Ga₅Ti₂Ge in No. 115, interstitial H (Hᵢ); PBEsol; H–host binding energy for a single guest atom -0.71 eV; effective volume of one added hydrogen atom 3.6 Å³; net cell magnetic moment change ΔM for one added H atom 0.00 μB